HSE06 run on wurtzite GaN (P63mc), Ca on Ga's site next to Mn on Ga's site, charge 0, spin 3/2, about Cs symmetry, nucleus: Ga with 4 N at 1.93 to 1.95 Å, 3.23 Å from the atom with the most spin, mean of 2 alike (remark: the sign means little, as η is near 1) finished: nuclear quadrupole coupling constant (NQCC) of gallium-69 = 4.22 MHz, quadrupole asymmetry parameter = 0.93